DFT results

non-crystalline In-Si-Zn oxide with In, Si and Zn in a 3:1:2 molar ratio | DD-RSH-CAM (Thomas-Fermi range) (remark: a learned potential made the glass; not checked against measurements; this method's gaps are too wide, to judge by measurements on In-Ga-Zn oxides; larger cells give narrower gaps) | calculated electronic band gap, tail states included 4.30 eV
dissociative attachment process e + TaCl(NH$_{2}$) → Cl + Ta(NH$_{2}$)⁻ in the gas phase | CCSD(T)//ωB97X-D3(BJ) (remark: not checked against measurements; a ground state's spin is unsure) | thermodynamic threshold (T = 0 K) 4.65 eV
Cu$_{2}$Cd Laves phase (space group P6$_{3}$/mmc, hexagonal), DFT-r2SCAN optimised crystal structure | LAK | resistivity–mean free path product for transport along a, constant-λ approximation 9.09 ×10⁻¹⁶ Ω m² | ρ₀λ product along c (constant mean free path approximation) 11.0 ×10⁻¹⁶ Ω m² | ρ×λ figure of merit (constant mean free path, from the isotropic average of the conductivity tensor) 9.65 ×10⁻¹⁶ Ω m²
isolated Rh atom on TiN(111) capped with a complete layer of O on the lattice sites of the next N layer | r2SCAN+rVV10 (remark: an idealized termination) | distance to the closest O atom at the transition state for the easiest surface hop 2.11 angstrom | height above the topmost atom of the clean surface at the saddle point of the lowest-barrier hop 1.40 angstrom | q$_{Bader}$(TS), lowest-barrier hop 0.51 e | magnitude of the adatom's Hirshfeld magnetic moment (spin only) at the easiest hop's transition state 1.06 μ_B